Calculated properties

formula; symmetry; method; remark; energy of mixing from Pb3O4 and Sn3O4 in the P42/mbc structure [meV/atom]
tin lead oxide (Sn9Pb3O16); C222, No. 21; optB86b-vdW; doubtful: it includes the strain energy of another functional's geometry; 163.4